Within ωB97M-V//ωB97X-D3(BJ), the gas-phase dissociative ionization e⁻ + GaMe3 → GaMe2 + CH3⁺ + 2 e⁻ (remark: not checked against measurements) is found to have a thermochemical onset at 0 K of 12.96 eV.
Within PBE0-D3(BJ)//ωB97X-D3(BJ), the gas-phase dissociative ionization e⁻ + NiCl2(py) → NiCl2⁺ + pyridine + 2 e⁻ (py: pyridine) (remark: not checked against measurements; a ground state's spin is unsure) is found to have a thermochemical onset at 0 K of 12.65 eV.
Within B2GP-PLYP-D3(BJ)//ωB97X-D3(BJ), the dissociation of an isolated RuH$_{2}$(PF$_{3}$)$_{3}$ molecule into RuH(PF$_{3}$)$_{3}$ and H⁻ upon capture of a free electron (remark: not checked against measurements) is found to have a thermochemical onset at 0 K of 2.55 eV.
the gas-phase dissociative electron attachment e⁻ + ZnCpMe → ZnMe + Cp⁻ was studied in r2SCAN-D4//ωB97X-D3(BJ) (remark: not checked against measurements), where its thermochemical onset at 0 K equals 1.24 eV.
Within ωB97M-V//ωB97X-D3(BJ), the dissociation of an isolated C$_{3}$F$_{6}$ molecule into CF$_{2}$CFCF$_{2}$ and F⁻ upon capture of a free electron (parent molecule: hexafluoropropene) (remark: not checked against measurements) is found to have a thermochemical onset at 0 K of 1.71 eV.
the gas-phase dissociative ionization e⁻ + Ti(CF3)(OMe)3 → Ti(OMe)3 + CF3⁺ + 2 e⁻ was studied in B2GP-PLYP-D3(BJ)//ωB97X-D3(BJ) (remark: not checked against measurements), where its thermochemical onset at 0 K equals 11.77 eV.
the gas-phase dissociative electron attachment e⁻ + GaHMeCl → GaHCl + CH3⁻ was studied in B2GP-PLYP-D3(BJ)//ωB97X-D3(BJ) (remark: not checked against measurements), where its thermochemical onset at 0 K equals 3.21 eV.
Within r2SCAN-D4//ωB97X-D3(BJ), the gas-phase dissociative electron attachment e⁻ + HfF(NMe2)2 → HfF(NMe2)⁻ + NMe2 (remark: not checked against measurements) is found to have a thermochemical onset at 0 K of 3.46 eV.
Within CCSD(T)//ωB97X-D3(BJ), the gas-phase dissociative electron attachment e⁻ + SOF3 → SF3⁻ + O (remark: not checked against measurements) is found to have a thermochemical onset at 0 K of 0.99 eV.
Within ωB97M-V//ωB97X-D3(BJ), the reaction Cu(CO)(g) + e⁻ → Cu⁻(g) + CO⁺(g) + e⁻ (remark: not checked against measurements) is found to have a thermochemical onset at 0 K of 13.45 eV.
the dissociation of an isolated H$_{2}$CS molecule into HCS and H⁻ upon capture of a free electron was studied in PBE0-D3(BJ)//ωB97X-D3(BJ) (remark: not checked against measurements), where its thermochemical onset at 0 K equals 3.21 eV.
Within ωB97M-V//ωB97X-D3(BJ), the gas-phase ion-pair formation e⁻ + POI2 → PI2⁺ + O⁻ + e⁻ (remark: not checked against measurements) is found to have a thermochemical onset at 0 K of 11.50 eV.